Computed values

Within r2SCAN, BaIn6Sn (space group #123) is found to have a K0 of 40 GPa.

Within r2SCAN+rVV10, CaZn2As2 (space group P-3m1) is found to have a K0 of 68 GPa.